First-principles data

Mg$_{2}$ZnV$_{2}$O$_{8}$ (magnesium zinc vanadium oxide) [C2/m] was studied in DFT-LDA (remark: doubtful), where its average electron effective mass equals 3.95 mₑ.